{"compound": "hexagonal IrAl3", "space_group": "P63/mmc", "system": "Mo atom occupying an Ir lattice site (Mo_Ir), doped with 25% molybdenum", "method": "r2SCAN+SOC", "average DOS within approximately ±0.4 eV of the Fermi level [states/eV per atom]": 0.233}